Computed values

HfVO₄ (P2₁, No. 4) was studied in LDA (remark: doubtful: it includes the strain energy of another functional's geometry), where its formation energy equals -3.27 eV/atom.
Li₄Na₃AgS₄ (P-43m, No. 215) was studied in SevenNet-0 (machine-learned potential), where its formation energy equals -1.02 eV/atom.
Within PBEsol, an ultrathin sheet of ordered In₀.₅Ga₀.₅Te₀.₇₅Se₀.₂₅ is found to have a formation energy of -0.32 eV/atom.
ordered Hf₀.₂₅Ti₀.₇₅S₂ (P-3m1, No. 164) was studied in rev-vdW-DF2, where its formation energy equals -1.61 eV/atom.
Within PBE+D3(BJ), HfSn₂S₆ (C2/m, No. 12) is found to have a formation energy of -0.90 eV/atom.
CoPd₂Ni₅Si₈ (Pm, No. 6) was studied in LAK (remark: doubtful: it includes the strain energy of another functional's geometry), where its formation energy equals -0.27 eV/atom.
Na2ZnSiO4 (Pc) was studied in PBE, where its formation energy equals -2.13 eV/atom.
BaCa₂S₃ (P-3m1, No. 164) was studied in PBEsol, where its formation energy equals -2.14 eV/atom.
Within PET-OMat-S (machine-learned potential), CuCrAsBr (R3m, No. 160) is found to have a formation energy of -0.02 eV/atom.
PbCdSSe (R3m, No. 160) was studied in PBE, where its formation energy equals -0.52 eV/atom.
Within r²SCAN, Cu₃Al₂InO₆ (C2/m, No. 12) is found to have a formation energy of -1.93 eV/atom.
Within PBE+D3(BJ), an ultrathin sheet of Sn₃S₂Se₄ (Cm, No. 8) (layer number N = 1) is found to have a formation energy of -0.32 eV/atom.
Ga3AlO6 (R3) was studied in PBEsol, where its formation energy equals -2.25 eV/atom.
ordered Ga₂Se₀.₅STe₁.₅ (Cm, No. 8) was studied in PBE+D3 (remark: doubtful: it includes the strain energy of another functional's geometry), where its formation energy equals -0.33 eV/atom.
Within PET-MAD-S 1.6 (machine-learned potential), dimagnesium stannide (P-62m, No. 189) is found to have a formation energy of -0.05 eV/atom. Measurements on Mg2Sn (Fm-3m) find a formation enthalpy of -80.6 kJ/mol.
Within r2SCAN+rVV10, ordered In₁.₅Al₀.₅O₃ (R3, No. 146) is found to have a formation energy of -2.22 eV/atom.